Computed values

Ni4LaSr3H12 (space group Im-3m, #229) by r²SCAN => modulus of elasticity in shear 47 GPa, Young's modulus 120 GPa
Mn3V2Ge3 (space group P6_3/mcm, #193) by r²SCAN => B_0 120 GPa
GaBe2NiFe2 (space group P4/mmm, #123), (101) slab by r²SCAN => surface energy σ 2.03 J m⁻²
Rb3Zn4As4I (space group P4/mmm) by r²SCAN => minimum eigenvalue of the electron-phonon resistivity tensor ρ_e-ph at 300 K 25.42 μΩ cm, ratio of the resistivity along the least conductive direction to that along the most conductive 407.20, Ziman resistivity ρ_e-ph at T = 77 K (r²SCAN) 7.45 μΩ cm, temperature coefficient of the phonon-limited resistivity at 300 K in r2SCAN 0.348 % per K, Drude relaxation time at 300 K (r2SCAN) 12.4 fs, r2SCAN plasma frequency 3.22 eV